- Sr2YCu2GaO7 (space group Ima2): r2SCAN conduction-band density-of-states effective mass 2.1 m0, effective conduction band density of states (300 K) 7.8e+19 cm⁻³, separation between the lowest conduction band and the next one of the same spin 0.00 eV, effective mass (holes) 0.58 m0, hole DOS mass m_dh 2.3 m0, valence-band effective DOS at 300 K 8.6e+19 cm⁻³
- BaGd2O4 (space group Fd-3m): r2SCAN conduction-band density-of-states effective mass 0.48 m0, effective conduction band density of states (300 K) 8.2e+18 cm⁻³, separation between the lowest conduction band and the next one of the same spin 0.47 eV, effective mass (holes) 1.4 m0, hole DOS mass m_dh 1.5 m0, valence-band effective DOS at 300 K 4.6e+19 cm⁻³
- delta-ZnAu2(CN)4: r2SCAN conduction-band density-of-states effective mass 3.7 m0, effective conduction band density of states (300 K) 1.8e+20 cm⁻³, energy offset of the second conduction band from the first 0.00 eV, effective mass (holes) 1.4 m0, hole DOS mass m_dh 3.7 m0, valence-band effective DOS at 300 K 1.8e+20 cm⁻³
- PdC4N2H6Br2 (space group P21/c): r2SCAN+rVV10 conduction-band density-of-states effective mass 19 m0, effective conduction band density of states (300 K) 2.1e+21 cm⁻³, energy offset of the second conduction band from the first 0.00 eV, effective mass (holes) 16 m0, hole DOS mass m_dh 16 m0, valence-band effective DOS at 300 K 1.6e+21 cm⁻³